DFT results

compound, case, method, remark, stable charge state q at EF = EV (Al0.25Ga0.75N) [e], lowest-energy charge state with the Fermi level at the Al0.25Ga0.75N CBM [e]
Al on Si's site near the interface of Si3N4 on the polar faces of Al0.25Ga0.75N, "1.7 Å into the amorphous Si3N4 from interface 1, the metal face, (0001), of Al0.25Ga0.75N against Si3N4, at a site bonded to 4 N", r2SCAN meta-GGA, one site in one model; shallow levels aren't counted, 0.00, -1
S-substituted N dangling bond (three Ga back-bonds) near the SiO2/polar Al0.25Ga0.75N interface, "SiO2/Al0.25Ga0.75N interface 2, nitrogen-polar (000-1) orientation of the Al0.25Ga0.75N, 1.1 Å into the Al0.25Ga0.75N", TASK, one site in one model; shallow levels aren't counted; the carrier is trapped on other atoms nearby, 1, 0.00